r2SCAN+rVV10 predicts that the reaction MoCl5 → MoCl4* + Cl* at a full inhibitor layer of dichlorodimethylsilane (bound by SiMe2Cl2 → SiC2H6* + 2 Cl*; 2.0 per nm²) on bare W(110) surface (cell footprint 1.48 nm²) (remark: not checked against measurements; the inhibitors move aside, over an unknown barrier) has an energy change of reaction from isolated reactants to adsorbed products of -4.16 eV.